Simulation summary

Ga3InAs3Sb (space group Pmm2) | PET-OMat-S (machine-learned potential) | θD^el 264.9 K
AlRuTaTi (space group P4mm) | PBEsol | θD^el 354.8 K